{"formula": "ScTi4N4", "sg": "C2/m, monoclinic", "xc": "DFT-PBEsol", "density [g/cm³]": 5.05, "energy above competing phases [meV/atom]": 20, "states at Fermi level [per eV per atom]": 0.44}
{"formula": "HfZr2Ag2N2", "sg": "R-3m, rhombohedral", "xc": "DFT (r2SCAN)", "density [g/cm³]": 9.27, "cohesive energy [eV/atom]": 5.78, "states at Fermi level [per eV per atom]": 0.284}
{"formula": "Sc2Zr7N10", "sg": "R-3m, rhombohedral", "xc": "DFT (r2SCAN)", "density [g/cm³]": 6.25, "cohesive energy [eV/atom]": 6.91, "states at Fermi level [per eV per atom]": 0.198}
{"formula": "Zr6CuAu2", "sg": "Fmmm, orthorhombic", "xc": "DFT-PBEsol", "density [g/cm³]": 9.28, "energy above competing phases [meV/atom]": 46, "states at Fermi level [per eV per atom]": 0.58}
{"formula": "ThZnSi2", "sg": "P-3m1, trigonal", "xc": "DFT (r2SCAN)", "density [g/cm³]": 7.19, "energy above competing phases [meV/atom]": 42, "cohesive energy [eV/atom]": 4.66, "states at Fermi level [per eV per atom]": 0.22}
{"formula": "ThCr2Si2-type NdCo2Si2", "xc": "DFT (r2SCAN)", "density [g/cm³]": 6.91, "energy above competing phases [meV/atom]": -84, "states at Fermi level [per eV per atom]": 0.47}
{"formula": "TlPF6", "sg": "R-3", "xc": "r2SCAN+rVV10", "density [g/cm³]": 5.29, "energy above competing phases [meV/atom]": -145, "cohesive energy [eV/atom]": 4.14, "observed": "TlPF6 (phase not stated): density = 4.6 g/cm³ (298 K)"}
{"formula": "Sc2Te3 (scandium(III) telluride)", "sg": "R-3, rhombohedral", "xc": "DFT (r2SCAN)", "density [g/cm³]": 5.13, "energy above competing phases [meV/atom]": -53, "cohesive energy [eV/atom]": 4.42, "observed": "Sc2Te3 (hexagonal): density = 5.29 g/cm³ (298 K); Sc2Te3 (phase not stated): cohesive energy = 4.38 eV per atom (heats of formation)"}
{"formula": "VNiSi", "sg": "Pnma, orthorhombic", "xc": "DFT (r2SCAN)", "density [g/cm³]": 6.25, "energy above competing phases [meV/atom]": -51, "cohesive energy [eV/atom]": 5.28, "states at Fermi level [per eV per atom]": 0.24}
{"formula": "Ga2Te3 (digallium tritelluride)", "sg": "P4_2/mnm, tetragonal", "xc": "r2SCAN+rVV10", "density [g/cm³]": 5.44, "cohesive energy [eV/atom]": 3.06, "observed": "Ga2Te3 (F-43m): cohesive energy = 3.04 eV per atom (heats of formation); Ga2Te3 (cubic, F-43m): density = 5.57 g/cm³ (298 K)"}
{"formula": "NbRe2N2", "sg": "P63/mmc", "xc": "DFT (r2SCAN)", "density [g/cm³]": 14.65, "energy above competing phases [meV/atom]": 68, "cohesive energy [eV/atom]": 6.77, "states at Fermi level [per eV per atom]": 0.22}
{"formula": "GdAg7HgSn3Te4Se8", "sg": "P1", "xc": "r2SCAN+rVV10", "density [g/cm³]": 6.30, "energy above competing phases [meV/atom]": 90, "cohesive energy [eV/atom]": 3.24}